Simulation summary

[transition-state theory with Eckart tunneling on PBE0-D3(BJ)//ωB97X-D3(BJ)] abstraction reaction of Al(CH3CH(CH3)O)(CH3)2 with O in the gas phase, yielding Al(CH3CH(CH2)O)(CH3)2 and OH (remark: in ωB97M-V at 300 °C it's limited by collisions, so only an upper bound; overstated, as the saddle lies below the reactants; the pair may be trapped as a complex): log10 of the bimolecular rate constant in cm³/(molecule·s) at 100 °C (high-pressure limit) = -9.2, log10 of the bimolecular rate constant in cm³/(molecule·s) at 200 °C (high-pressure limit) = -9.2, log10 of the bimolecular rate constant in cm³/(molecule·s) at 300 °C (high-pressure limit) = -9.1, log10 of the bimolecular rate constant in cm³/(molecule·s) at 400 °C (high-pressure limit) = -9.1
[transition-state theory with Eckart tunneling on PW6B95-D3(BJ)//ωB97X-D3(BJ)] vapor-phase conversion of IrF6 to Ir(CH3C(O)O)F5 by protonolysis with CH3C(O)OH (byproduct HF) (remark: the same calculation in ωB97M-V missed its lab check on rates; strong spin-orbit coupling is left out): log10 of the bimolecular rate constant in cm³/(molecule·s) at 100 °C (high-pressure limit) = -29.6, log10 of the bimolecular rate constant in cm³/(molecule·s) at 200 °C (high-pressure limit) = -26.0, log10 of the bimolecular rate constant in cm³/(molecule·s) at 300 °C (high-pressure limit) = -23.6, log10 of the bimolecular rate constant in cm³/(molecule·s) at 400 °C (high-pressure limit) = -21.9
[transition-state theory with Eckart tunneling on ωB97M-V//ωB97X-D3(BJ)] reaction of SiH2ClF with HF to form SiH2F2 and HCl in the gas phase (remark: this method missed its lab check on rates): log10 of the bimolecular rate constant in cm³/(molecule·s) at 100 °C (high-pressure limit) = -25.8, log10 of the bimolecular rate constant in cm³/(molecule·s) at 200 °C (high-pressure limit) = -23.1, log10 of the bimolecular rate constant in cm³/(molecule·s) at 300 °C (high-pressure limit) = -21.3, log10 of the bimolecular rate constant in cm³/(molecule·s) at 400 °C (high-pressure limit) = -20.0
[transition-state theory with Eckart tunneling on ωB97M-V//ωB97X-D3(BJ)] reaction of Pt(CH3)2(CO)2 with HCOOH to form Pt(HCOO)(CH3)(CO)2 and CH4 in the gas phase (remark: this method missed its lab check on rates): log10 of the bimolecular rate constant in cm³/(molecule·s) at 100 °C (high-pressure limit) = -30.3, log10 of the bimolecular rate constant in cm³/(molecule·s) at 200 °C (high-pressure limit) = -27.0, log10 of the bimolecular rate constant in cm³/(molecule·s) at 300 °C (high-pressure limit) = -24.8, log10 of the bimolecular rate constant in cm³/(molecule·s) at 400 °C (high-pressure limit) = -23.3
[transition-state theory with Eckart tunneling on ωB97M-V//ωB97X-D3(BJ)] the gas-phase abstraction Rh(MeCp)(chd) + F → Rh(cyclo[C(CH2)CHCHCHCH])(chd) + HF, chd: 1,3-cyclohexadiene (remark: not checked against measurements; in ωB97M-V at 300 °C it's limited by collisions, so only an upper bound; overstated, as the saddle lies below the reactants): log10 of the bimolecular rate constant in cm³/(molecule·s) at 100 °C (high-pressure limit) = -9.3, log10 of the bimolecular rate constant in cm³/(molecule·s) at 200 °C (high-pressure limit) = -9.2, log10 of the bimolecular rate constant in cm³/(molecule·s) at 300 °C (high-pressure limit) = -9.2, log10 of the bimolecular rate constant in cm³/(molecule·s) at 400 °C (high-pressure limit) = -9.2
[transition-state theory with Eckart tunneling on PW6B95-D3(BJ)//ωB97X-D3(BJ)] reaction of Ta(OH)3Br2 with H2O to form Ta(OH)4Br and HBr in the gas phase (remark: the same calculation in ωB97M-V missed its lab check on rates; overstated, as the saddle lies below the reactants): log10 of the bimolecular rate constant in cm³/(molecule·s) at 100 °C (high-pressure limit) = -13.5, log10 of the bimolecular rate constant in cm³/(molecule·s) at 200 °C (high-pressure limit) = -13.7, log10 of the bimolecular rate constant in cm³/(molecule·s) at 300 °C (high-pressure limit) = -13.7, log10 of the bimolecular rate constant in cm³/(molecule·s) at 400 °C (high-pressure limit) = -13.8
[transition-state theory with Eckart tunneling on ωB97M-V//ωB97X-D3(BJ)] the gas-phase protolysis SiI2(CH3)2 + HI → SiI3CH3 + CH4 (remark: this method missed its lab check on rates): log10 of the bimolecular rate constant in cm³/(molecule·s) at 100 °C (high-pressure limit) = -40.6, log10 of the bimolecular rate constant in cm³/(molecule·s) at 200 °C (high-pressure limit) = -34.9, log10 of the bimolecular rate constant in cm³/(molecule·s) at 300 °C (high-pressure limit) = -31.1, log10 of the bimolecular rate constant in cm³/(molecule·s) at 400 °C (high-pressure limit) = -28.5
[transition-state theory with Eckart tunneling on PW6B95-D3(BJ)//ωB97X-D3(BJ)] reaction of TaCl3I2 with HI to form TaCl2I3 and HCl in the gas phase (remark: the same calculation in ωB97M-V missed its lab check on rates): log10 of the bimolecular rate constant in cm³/(molecule·s) at 100 °C (high-pressure limit) = -17.2, log10 of the bimolecular rate constant in cm³/(molecule·s) at 200 °C (high-pressure limit) = -16.5, log10 of the bimolecular rate constant in cm³/(molecule·s) at 300 °C (high-pressure limit) = -16.0, log10 of the bimolecular rate constant in cm³/(molecule·s) at 400 °C (high-pressure limit) = -15.6
[transition-state theory with Eckart tunneling on ωB97M-V//ωB97X-D3(BJ)] reaction of Al(CH3O)(CH3)2 with CH3OH to form Al(CH3O)2(CH3) and CH4 in the gas phase (remark: this method missed its lab check on rates; overstated, as the saddle lies below the reactants): log10 of the bimolecular rate constant in cm³/(molecule·s) at 100 °C (high-pressure limit) = -13.1, log10 of the bimolecular rate constant in cm³/(molecule·s) at 200 °C (high-pressure limit) = -13.4, log10 of the bimolecular rate constant in cm³/(molecule·s) at 300 °C (high-pressure limit) = -13.5, log10 of the bimolecular rate constant in cm³/(molecule·s) at 400 °C (high-pressure limit) = -13.6
[transition-state theory with Eckart tunneling on ωB97M-V//ωB97X-D3(BJ)] gas-phase protonolysis of (MeCp)Rh(chd) by N2H4, giving Rh(NH2NH)(chd) and MeCpH, MeCpH: 1-methylcyclopentadiene, chd: 1,3-cyclohexadiene (remark: this method missed its lab check on rates): log10 of the bimolecular rate constant in cm³/(molecule·s) at 100 °C (high-pressure limit) = -36.5, log10 of the bimolecular rate constant in cm³/(molecule·s) at 200 °C (high-pressure limit) = -31.9, log10 of the bimolecular rate constant in cm³/(molecule·s) at 300 °C (high-pressure limit) = -28.9, log10 of the bimolecular rate constant in cm³/(molecule·s) at 400 °C (high-pressure limit) = -26.7
[transition-state theory with Eckart tunneling on PBE0-D3(BJ)//ωB97X-D3(BJ)] the gas-phase protolysis WCl2I3 + HI → WClI4 + HCl (remark: the same calculation in ωB97M-V missed its lab check on rates; strong spin-orbit coupling is left out): log10 of the bimolecular rate constant in cm³/(molecule·s) at 100 °C (high-pressure limit) = -15.8, log10 of the bimolecular rate constant in cm³/(molecule·s) at 200 °C (high-pressure limit) = -15.5, log10 of the bimolecular rate constant in cm³/(molecule·s) at 300 °C (high-pressure limit) = -15.2, log10 of the bimolecular rate constant in cm³/(molecule·s) at 400 °C (high-pressure limit) = -15.0
[transition-state theory with Eckart tunneling on ωB97M-V//ωB97X-D3(BJ) (ωB97X-V for some structures)] the gas-phase protolysis Ni(dmap)2 + CH3OH → Ni(CH3O)(dmap) + Hdmap, Hdmap: 1-dimethylamino-2-propanol, dmap: 1-dimethylamino-2-propoxide (remark: this method missed its lab check on rates; in ωB97M-V at 300 °C it's limited by the products' separation, so only an upper bound; needs a change of spin, so may be far slower; another path, which needs no crossing of spins, may set the rate; overstated, as the saddle lies below the reactants): log10 k_HPL (triplet pathway, T = 100 °C, k in cm³/molecule/s) = -18.1, log10 k_HPL (triplet pathway, T = 200 °C, k in cm³/molecule/s) = -15.5, log10 k_HPL (triplet pathway, T = 300 °C, k in cm³/molecule/s) = -13.8, log10 k_HPL (triplet pathway, T = 400 °C, k in cm³/molecule/s) = -12.6
[transition-state theory with Eckart tunneling on PBE0-D3(BJ)//ωB97X-D3(BJ)] exchange reaction Si(CH3)3(OCH3)(g) + Al(CH3)3(g) → Si(CH3)4(g) + Al(CH3O)(CH3)2(g) (remark: not checked against measurements): log10 of the bimolecular rate constant in cm³/(molecule·s) at 100 °C (high-pressure limit) = -23.4, log10 of the bimolecular rate constant in cm³/(molecule·s) at 200 °C (high-pressure limit) = -21.9, log10 of the bimolecular rate constant in cm³/(molecule·s) at 300 °C (high-pressure limit) = -20.9, log10 of the bimolecular rate constant in cm³/(molecule·s) at 400 °C (high-pressure limit) = -20.1
[transition-state theory with Eckart tunneling on PW6B95-D3(BJ)//ωB97X-D3(BJ)] gas-phase addition Mo((CH3)3CN)2Cl2 + H2 → MoH((CH3)3CNH)((CH3)3CN)Cl2 (remark: not checked against measurements; may be far slower at low pressure): log10 of the bimolecular rate constant in cm³/(molecule·s) at 100 °C (high-pressure limit) = -32.3, log10 of the bimolecular rate constant in cm³/(molecule·s) at 200 °C (high-pressure limit) = -28.2, log10 of the bimolecular rate constant in cm³/(molecule·s) at 300 °C (high-pressure limit) = -25.5, log10 of the bimolecular rate constant in cm³/(molecule·s) at 400 °C (high-pressure limit) = -23.5
[transition-state theory with Eckart tunneling on PW6B95-D3(BJ)//ωB97X-D3(BJ)] reaction of TaH2I3 with H2 to form TaH3I2 and HI in the gas phase (remark: the same calculation in ωB97M-V missed its lab check on rates): log10 of the bimolecular rate constant in cm³/(molecule·s) at 100 °C (high-pressure limit) = -31.3, log10 of the bimolecular rate constant in cm³/(molecule·s) at 200 °C (high-pressure limit) = -27.1, log10 of the bimolecular rate constant in cm³/(molecule·s) at 300 °C (high-pressure limit) = -24.3, log10 of the bimolecular rate constant in cm³/(molecule·s) at 400 °C (high-pressure limit) = -22.3
[transition-state theory with Eckart tunneling on r2SCAN-D4//ωB97X-D3(BJ)] exchange reaction Ta(CH3O)2(CH3)3(g) + Al(CH3)3(g) → Ta(CH3O)(CH3)4(g) + Al(CH3O)(CH3)2(g) (remark: not checked against measurements): log10 of the bimolecular rate constant in cm³/(molecule·s) at 100 °C (high-pressure limit) = -18.5, log10 of the bimolecular rate constant in cm³/(molecule·s) at 200 °C (high-pressure limit) = -17.6, log10 of the bimolecular rate constant in cm³/(molecule·s) at 300 °C (high-pressure limit) = -17.0, log10 of the bimolecular rate constant in cm³/(molecule·s) at 400 °C (high-pressure limit) = -16.5
[transition-state theory with Eckart tunneling on ωB97M-V//ωB97X-D3(BJ)] gas-phase silylation Ta((CH3)3CN)(N(CH3)2)3 + SiHCl3 → Ta((CH3)3CN)(N(CH3)2)2(SiCl3) + HN(CH3)2 (remark: not checked against measurements; one step's saddle wasn't found in DFT): log10 of the bimolecular rate constant in cm³/(molecule·s) at 100 °C (high-pressure limit) = -22.7, log10 of the bimolecular rate constant in cm³/(molecule·s) at 200 °C (high-pressure limit) = -21.1, log10 of the bimolecular rate constant in cm³/(molecule·s) at 300 °C (high-pressure limit) = -20.0, log10 of the bimolecular rate constant in cm³/(molecule·s) at 400 °C (high-pressure limit) = -19.3
[transition-state theory with Eckart tunneling on CCSD(T)//ωB97X-D3(BJ)] reaction of Ta(CH3)2(OH)Cl2 with H2O to form Ta(CH3)(OH)2Cl2 and CH4 in the gas phase (remark: the same calculation in ωB97M-V missed its lab check on rates; its basis overbinds saddles with such heavy atoms, so the barrier is probably too low): log10 of the bimolecular rate constant in cm³/(molecule·s) at 100 °C (high-pressure limit) = -18.6, log10 of the bimolecular rate constant in cm³/(molecule·s) at 200 °C (high-pressure limit) = -17.7, log10 of the bimolecular rate constant in cm³/(molecule·s) at 300 °C (high-pressure limit) = -17.0, log10 of the bimolecular rate constant in cm³/(molecule·s) at 400 °C (high-pressure limit) = -16.5
[transition-state theory with Eckart tunneling on ωB97M-V//ωB97X-D3(BJ)] IrCl3 + H2O → IrH(OH)Cl3 (gas phase, oxidative addition) (remark: this method missed its lab check on rates; may be far slower at low pressure; the pair may be trapped as a complex; strong spin-orbit coupling is left out): log10 of the bimolecular rate constant in cm³/(molecule·s) at 100 °C (high-pressure limit) = -22.9, log10 of the bimolecular rate constant in cm³/(molecule·s) at 200 °C (high-pressure limit) = -20.9, log10 of the bimolecular rate constant in cm³/(molecule·s) at 300 °C (high-pressure limit) = -19.6, log10 of the bimolecular rate constant in cm³/(molecule·s) at 400 °C (high-pressure limit) = -18.6
[transition-state theory with Eckart tunneling on PW6B95-D3(BJ)//ωB97X-D3(BJ)] reaction of Sn(CH3)4 with HI to form Sn(CH3)3I and CH4 in the gas phase (remark: the same calculation in ωB97M-V missed its lab check on rates): log10 of the bimolecular rate constant in cm³/(molecule·s) at 100 °C (high-pressure limit) = -23.2, log10 of the bimolecular rate constant in cm³/(molecule·s) at 200 °C (high-pressure limit) = -21.0, log10 of the bimolecular rate constant in cm³/(molecule·s) at 300 °C (high-pressure limit) = -19.6, log10 of the bimolecular rate constant in cm³/(molecule·s) at 400 °C (high-pressure limit) = -18.5
[transition-state theory with Eckart tunneling on PW6B95-D3(BJ)//ωB97X-D3(BJ)] vapor-phase conversion of RhCl3 to Rh(N(CH3)2)Cl2 by protonolysis with HN(CH3)2 (byproduct HCl) (remark: the same calculation in ωB97M-V missed its lab check on rates; a ground state's spin is unsure; needs a change of spin, so may be far slower; overstated, as the saddle lies below the reactants; the pair may be trapped as a complex): log10 of the high-pressure-limit rate constant (cm³ molecule⁻¹ s⁻¹) for the singlet pathway at 100 °C = -9.7, log10 of the high-pressure-limit rate constant (cm³ molecule⁻¹ s⁻¹) for the singlet pathway at 200 °C = -10.4, log10 of the high-pressure-limit rate constant (cm³ molecule⁻¹ s⁻¹) for the singlet pathway at 300 °C = -11.0, log10 of the high-pressure-limit rate constant (cm³ molecule⁻¹ s⁻¹) for the singlet pathway at 400 °C = -11.4
[transition-state theory with Eckart tunneling on PW6B95-D3(BJ)//ωB97X-D3(BJ)] reaction of ZnH(C2H5) with H2 to form ZnH2 and C2H6 in the gas phase (remark: the same calculation in ωB97M-V missed its lab check on rates): log10 of the bimolecular rate constant in cm³/(molecule·s) at 100 °C (high-pressure limit) = -33.8, log10 of the bimolecular rate constant in cm³/(molecule·s) at 200 °C (high-pressure limit) = -29.3, log10 of the bimolecular rate constant in cm³/(molecule·s) at 300 °C (high-pressure limit) = -26.3, log10 of the bimolecular rate constant in cm³/(molecule·s) at 400 °C (high-pressure limit) = -24.1